Computed values

Formula	Space group	Functional	Result
AcAgOSe	P4/nmm	HLE17	hole effective mass (harmonic mean over directions) 0.606 mₑ
Na2InGaSe4	I-42m	LDA	hole effective mass (harmonic mean over directions) 1.070 mₑ; elastic constant C11 43.58 GPa; elastic constant C12 40.46 GPa; elastic constant C13 27.96 GPa; elastic constant C33 61.48 GPa
AuO2Sc	R-3m	r²SCAN	hole effective mass (harmonic mean over directions) 0.414 mₑ
O5Sc2Si	Cmc21	GGA-PBEsol	hole effective mass (harmonic mean over directions) 1.862 mₑ; G_Hill 73.72 GPa; aggregate Young's modulus Y (VRH) 187.6 GPa; Hill-averaged Poisson ratio 0.273; polycrystalline longitudinal sound velocity 8.078 km s⁻¹